Task: estimate the r2SCAN+rVV10 result for a substitutional nickel impurity at the tantalum site (NiTa) in CoTa₂ (space group I4/mcm) (site fraction 1/16).
Answer: substitution energy 0.70 eV

Q: What does DFT (LDA) give for a substitutional bismuth impurity at the phosphorus site (BiP) in Ag₃PSe₄ (space group Pmn2₁) (site fraction 1/4) (remark: doubtful: it includes the strain energy of another functional's geometry)?
A: The substitution energy is 0.63 eV.